monoclinic Mg<sub>7</sub>Ga<sub>3</sub> [C2/m, No. 12] was studied in DFT-r2SCAN, where its C<sub>44</sub> equals 24.0 GPa, its C<sub>55</sub> equals 11.9 GPa, its C<sub>66</sub> equals 25.4 GPa, its C<sub>15</sub> equals -0.2 GPa, its C<sub>25</sub> equals 0.8 GPa and its C<sub>35</sub> equals -3.2 GPa.

triclinic Cu<sub>5</sub>Cr<sub>2</sub>O<sub>10</sub> [P-1, No. 2] was studied in r²SCAN+U, where its E<sub>hull</sub> equals 71 meV per atom and its theoretical density equals 4.80 g cm⁻³.